DFT results

Formula  Space group  System  Theory  Remark  Result
the reaction Ir(CH2CHCHCH2)Cp(g) + 9 NH3(g) → Ir(s) + 9 HCN(g) + 29/2 H2(g)  -  -  optB88-vdW//rev-vdW-DF2  this method missed its lab check, putting depositions too far uphill  electronic reaction energy 16.47 eV; reaction free energy with each gas at 1 bar (200 °C) 4.52 eV; reaction free energy with each gas at 1 bar (300 °C) 2.72 eV; reaction free energy with each gas at 1 bar (400 °C) 0.88 eV
freestanding (100)-oriented rutile GeO2 (P42/mnm) film 8 cation layers thick  -  bare  PBEsol on r²SCAN+rVV10 geometries  not checked against measurements  surface energy (mean of both faces) 1.03 J/m²; energy relative to the bulk rutile (P42/mnm) phase 204.5 meV per cation; magnitude of the difference between its faces' vacuum levels 0.00 eV
amorphous SiO2 surface bearing 4.1 OH groups per nm²  -  reaction O-H* + MoCl5 → O-MoCl4* + HCl at a full inhibitor layer of pivalic acid (bound by tBuCOOH + OH* → C5H9O2* + H2O; 2.8 per nm²), 1.45 nm² cell, gas at 10 Pa  transition-state theory on optB88-vdW//r²SCAN+rVV10  not checked against measurements; one patch of a glass that a learned potential made; the slab has a lower form; with estimated vibrations  log10 of the rate constant of the reaction from the adsorbed state in s⁻¹ (400 °C) -0.9
gas-phase reaction Y(iBu)3 → Y(iBu)2 + iBu  -  -  ωB97M-V//PBE0-D3(BJ)  not checked against measurements  bond dissociation enthalpy at 298 K 299.1 kJ/mol; Gibbs energy of reaction at 298 K and 1 bar 236 kJ/mol; Gibbs energy of reaction at 500 K and 1 bar 192 kJ/mol; Gibbs energy of reaction at 700 K and 1 bar 149 kJ/mol
Sc3As2  Pnma  r2SCAN structure, axes b < a < c  r²SCAN + SOC  -  mean Fermi velocity 2.16 ×10⁵ m/s
substitutional nitrogen impurity (N_O) in an amorphous oxide of Ga and Zn in the atomic ratio 1:1  -  at an O site originally bonded to Ga at 1.80 Å, Zn at 1.85 Å, Zn at 1.96 Å, Fermi level at the conduction band minimum, against ½N2 and ½O2  DD-PBE0  a learned potential made the glass; not checked against measurements, and a related check on crystals missed; one site in one model  formation energy (charge +1) 6.72 eV; formation energy (charge -1) 3.13 eV
YAl3N4  Cm  B on Al's site, an ordered alloy, on the 2a site with 4 N neighbours at a mean 1.92 Å, with the pure elements as reservoirs  r²SCAN with HSE06 band edges  not checked against measurements  formation energy with Fermi level in mid gap 1.95 eV; most stable charge with Fermi level in mid gap 0.00 e
AsGeSe  Pnna  cobalt in an interstitial position, with the pure elements as reservoirs  HSE  a lower state may be missing; a hybrid suits this metal reservoir poorly; not checked against measurements  formation energy with Fermi level in mid gap 0.32 eV; most stable charge with Fermi level in mid gap 1 e; formation energy with Fermi level at valence band top (charge +2) -1.70 eV; formation energy with Fermi level at valence band top (charge +1) -0.84 eV; formation energy with Fermi level at valence band top (charge -1) 3.13 eV
the gas-phase reaction WF6 + SiH3NHSiH3 → W(N(SiH3)2)F5 + HF  -  second reactant: a molecular model of an imide bridge; surface modeled: silicon nitride  transition-state theory with Eckart tunneling on r²SCAN-D4//ωB97X-D3(BJ)  not checked against measurements  log10 of the rate constant in cm³ molecule⁻¹ s⁻¹ (100 °C, high-pressure limit) -30.3; log10 of the rate constant in cm³ molecule⁻¹ s⁻¹ (200 °C, high-pressure limit) -27.2; log10 of the rate constant in cm³ molecule⁻¹ s⁻¹ (300 °C, high-pressure limit) -25.1; log10 of the rate constant in cm³ molecule⁻¹ s⁻¹ (400 °C, high-pressure limit) -23.6
an adlayer of AlF on Al-terminated Al3Ta(110)  -  1.4 nm² cell  rev-vdW-DF2  not checked against measurements  mean adsorption energy per adsorbate (negative if bound) (0.7 per nm²) -1.27 eV; mean adsorption energy per adsorbate (negative if bound) (10.8 per nm²) -1.81 eV
the gas-phase reaction GaCl2(NEt2) → GaCl(NEt2) + Cl  -  -  a collision-limit estimate on PBE0-D3(BJ)  not checked against measurements  log10 of an upper bound on the high-pressure rate constant in s⁻¹ (200 °C) -28.5; log10 of an upper bound on the high-pressure rate constant in s⁻¹ (300 °C) -20.5; log10 of an upper bound on the high-pressure rate constant in s⁻¹ (400 °C) -14.9
SiH3CH3_ad → CH3_ad + SiH3_ad on ZrSi2(021) (Si-term., c < a < b)  -  -  optB88-vdW//rev-vdW-DF2  the same calculation in rev-vdW-DF2 missed its lab check  activation barrier from the adsorbed reactant 1.11 eV; energy of the transition state relative to the gas-phase reactant 0.61 eV
monoclinic O2Zr  P21/c  Zr vacancy, charge -4, no free-carrier scattering, 1e20 defects/cm³, 300 K, relaxation-time approximation  PBEsol (partly with r²SCAN force constants) + T-matrix and Boltzmann transport  the same calculation in r2SCAN missed its lab check on dopants that give free carriers; the defect's scattering is probably a little low; the change in the bonds probably reaches beyond the atoms calculated; the host's anharmonic force constants fit less well than usual; a lower structure may have been missed; this charge state may not be the stable one  phonon frequency (below which 50% of the heat is carried) 2.8 THz; phonon mean free path (below which 50% of the heat is carried) 11 nm
reaction of TiF4 with Si2Cl6 to form Ti(SiCl3)F3 and SiCl3F in the gas phase  -  -  ωB97X-D3(BJ)  -  activation entropy at 298 K and 1 bar (from separated reactants, singlet path) -177.6 J/(mol K); zero-point contribution to the activation enthalpy (from separated reactants, singlet path) 2.3 kJ/mol
diamond-cubic Ge  Fd-3m  magnesium in an interstitial position, charge +2, no free-carrier scattering, 1e20 defects/cm³  HSE06 (partly with r²SCAN force constants) + T-matrix and Boltzmann transport  the same calculation in r2SCAN missed its lab check on dopants that give free carriers  lattice thermal conductivity at 300 K (with only the defect's force-constant change, as if it had no mass) 54.0 W/(m K)
Co(CO)3/Co(0001)  -  -  rev-vdW-DF2  this method missed its lab check; a ligand is bound by another atom than usual  formation energy (against Co(s), CH4(g), H2O(g) and H2(g)) 3.96 eV
neutral He atom interacting with a neutral Ir atom in vacuum  -  lowest electronic state found, head-on collision, by centre-of-mass energy  scalar-relativistic Hartree-Fock  not checked against measurements; lacks spin-orbit coupling, which matters here  distance of closest approach (at 1 eV) 1.837 Å; distance of closest approach (at 3 eV) 1.440 Å; distance of closest approach (at 10 eV) 1.128 Å; distance of closest approach (at 30 eV) 0.901 Å; distance of closest approach (at 100 eV) 0.665 Å
the reaction Ti(NH)Cl* + H* → Ti(NH)* + HCl* on N/Ti-terminated TiN(100)  -  -  rev-vdW-DF2  this method missed its lab check; the saddle is only one stage's, and another may be higher; freeing the products takes more than this barrier; a lower minimum lies just before the saddle; DFT didn't follow the whole path; a reactant or product has no intact minimum  activation barrier from the separately adsorbed reactants 2.38 eV
MoO2/Mo(111)  -  -  detailed balance with unit sticking on RPBE//rev-vdW-DF2  the same calculation in rev-vdW-DF2 missed its lab check on binding energies  log10 of the desorption rate constant in s⁻¹ (200 °C) -43.8; log10 of the desorption rate constant in s⁻¹ (300 °C) -32.9; log10 of the desorption rate constant in s⁻¹ (400 °C) -25.3
GaInO4Zn  P2/m  manganese-on-gallium substitution, Ga and Zn ordered in rows, charge 0, spin 2, about Cs symmetry, nucleus: Mn with 5 O at 1.90 to 1.97 Å, part of the defect and with the most spin  DD-PBE0 on HSE06 geometries  not checked against measurements  quadrupole coupling eQVzz/h of ⁵⁵Mn 57.7 MHz
In_i in amorphous Si4O5N2  -  charge +2, Fermi level at mid-gap, mean over cells' lowest sites  DD-PBE0 on r²SCAN geometries  not checked against measurements; a learned potential made the glass  solution energy (against a free In atom) 0.33 eV
gaseous CH3CH(CH3)NCHCHNC(CH2)CH3  -  -  PBE0-D3(BJ)  -  shortest C-H distance 1.080 Å; longest C-H distance 1.10 Å; shortest C-C distance 1.330 Å; longest C-C distance 1.52 Å; shortest C-N distance 1.260 Å; longest C-N distance 1.45 Å
gaseous HfCl4(OH2)  -  name: aquatetrachlorohafnium  ωB97X-D3(BJ)  -  Hirshfeld charge on the Hf atom 0.59 e; least positive Hirshfeld charge on one Cl atom -0.22 e; most positive Hirshfeld charge on one Cl atom -0.19 e; Hirshfeld charge on the aqua ligand 0.22 e
MoCl5 adsorbate on an a-Si2N2O slab (areal densities in nm⁻²: NH2 = 1.7, OH = 3.4, NH = 3.4)  -  coverage 0.85 per nm², intact  RPBE-D3//r²SCAN+rVV10  not checked against measurements; one small patch, and a learned potential made the glass; the surface is metastable, as it has a lower form; a bond of the surface opens  adsorption energy (negative if bound) -1.19 eV